Computed values

We ran hybrid DFT (HSE06) on CaTi(BO3)2 in R-3 and found that its volume is 10.5 Å³ per atom.

When KPr2Te3 in P-3m1 is calculated with r2SCAN+rVV10, the volume is 35.5 Å³ per atom.

We ran DFT (r2SCAN) on La8Ir24Ga15As in Cmm2 and found that its volume is 17.7 Å³ per atom.

We ran DFT (r2SCAN) on CaInCrS4 in Imma and found that its volume is 22.8 Å³ per atom.